First-principles data

NpCm₂N₄ [Pbam] by HSE06 -> theoretical bandgap energy 0.81 eV
WMoS4 [P-3m1] by r2SCAN+rVV10 -> electron DOS mass m_de 2.8 mₑ, effective density of states at the conduction band edge at room temperature 1.2e+20 cm^-3, energy separation to the next conduction band 0.00 eV, effective mass (holes) 0.91 mₑ, density-of-states mass m_d* for holes 0.81 mₑ, effective density of states at the valence band edge at room temperature 1.8e+19 cm^-3
Ni₃O₂₄P₆Sn₂V [R3] by r2SCAN+U -> spin splitting between the valence band edges 0.13 eV, absolute difference between majority- and minority-spin CBM energies 0.84 eV
FeO₄₁V₁₆ [Pmm2] by r2SCAN+U+rVV10 -> average Bader charge of Fe 1.80 e, average Bader charge of V 2.32 e, average Bader charge of O -0.95 e
GaGe₂Sn [I4̄2d] by HSE06 -> theoretical bandgap energy 0.00 eV
N₂SbSc₄Sn [P6̄m2] by r2SCAN -> ε_1 at 633 nm -2.4, ε_2 at 633 nm 11
AgBiF₅ [C2/c] by r2SCAN -> mean atomic volume 17.6 Å³ per atom
AlGaSe₂Te₂Zn [P1] by r2SCAN+rVV10 -> G 24.6 GPa, E 61.7 GPa, Poisson's ratio ν 0.25, mass per unit volume 5.05 g/cm3, bulk modulus B 40.8 GPa, elastic anisotropy (universal index) 1.0